Calculated properties

[PBEsol] mu-Fe6Ta7: formation energy = -0.2 eV per atom
[PBEsol] Ru5Co (space group R32), (10-10) surface, 4.0 Å film: workfunction = 4.6 eV
[HSE06] PtZn3 (space group Pmmn): DOS within ~0.4 eV of E_F = 0.227 states/eV per atom
[N12] In3Ga4AsSb6 (space group P1), neutral Sb vacancy (site 2 of 6), 28-atom cell: theoretical energy gap between occupied and unoccupied states = 0.000 eV
[r²SCAN] cubic BiIrTh (space group F-43m, No. 216): a-axis lattice constant = 6.828 Å, mass density = 13.21 g/cm³, mean NN distance = 2.956 Å, shortest interatomic distance d_min = 2.956 Å
[r²SCAN] Y3ScAg2 (space group P4/mmm), (110) surface, 5.0 Å film: workfunction = 3.0 eV
[HSE06+D3(BJ)] monoclinic Hg2CdS3 (space group C2, No. 5): theoretical max. energy gap near E_F = 2.219 eV, theoretical energy gap between occupied and unoccupied states = 2.219 eV
[HSE12s+SOC] monoclinic Sn3S3Se2Te (space group Cm, No. 8), two-dimensional (2D) nanosheet, 2-layer slab: theoretical E_g (direct) = 0.379 eV